First-principles data

When BaZrV2O8 (space group P-3m1) is calculated with DFT (PBEsol), the formation energy is -2.85 eV per atom. We ran hybrid DFT (HSE06) on sodium niobium oxide (Na3NbO8) (space group I-42m, no. 121) and found that its formation energy is -1.34 eV per atom. We ran PET-OMat-S (machine-learned potential) on indium lithium sulfide (InLiS) (space group R-3m, no. 166) and found that its formation energy is -0.41 eV per atom. When AlGa2As2Sb (space group P3m1, no. 156) is calculated with DFT (PBEsol), the formation energy is -0.23 eV per atom. We ran MACE-MPA-0 (machine-learned potential) on Mn2BaPSb (space group I4mm, no. 107) and found that its formation energy is -0.51 eV per atom. We ran vdW-DF3-opt1 on La5SbBi4 (space group I4/m) and found that its formation energy is -1.15 eV per atom. When the Au-Sn compound Au3Sn4 (space group R-3m, no. 166) is calculated with DFT (PBEsol), the formation energy is -0.13 eV per atom. When the Ta-Au-Ni compound TaAu3Ni (space group C2/c, no. 15) is calculated with DFT (PBEsol), the formation energy is -0.08 eV per atom.